Computed values

Compound & System & Method & Remark & ΔG (500 K, 1 bar) [kJ mol⁻¹] & ΔG (700 K, 1 bar) [kJ mol⁻¹] \\
\hline
gas-phase reaction TaF5(NCMe) → TaF5 + MeCN & NCMe: acetonitrile & ωB97M-V//PBE0-D3(BJ) & not checked against measurements & 21 & -8 \\